## Pt5Cu2Sn in No. 55
r2SCAN results
enthalpy of formation: -0.26 eV atom⁻¹

## ScHf3Cu2 in No. 99
r2SCAN results
Sc 3d partial density of states at the Fermi level per eV per Sc atom: 1.06
Hf 5d partial density of states at the Fermi level per eV per Hf atom: 0.87
Cu 3d partial density of states at the Fermi level per eV per Cu atom: 0.083